Computed values

Li2Sr2PSb in P-6m2
functional: DFT-r2SCAN
volume per atom: 25 Å³ per atom

PbZnS₂ in Pmn2₁, pressure: 1 GPa
functional: DFT (LDA)
volume per atom: 23 Å³ per atom

Be2HgZnS4 in R3m
functional: DFT-PBEsol
Debye temperature (elastic): 348.9 K

Hf2Ta3WC6 in P-3m1
functional: DFT-PBEsol
elastic constant C33: 563.7 GPa
elastic constant C44: 261.6 GPa
polycrystalline Poisson's ratio ν (Hill average): 0.219
polycrystalline longitudinal elastic wave velocity v_l: 6.546 km/s
transverse elastic wave velocity in the polycrystal: 3.928 km/s
Debye temperature (elastic): 578.3 K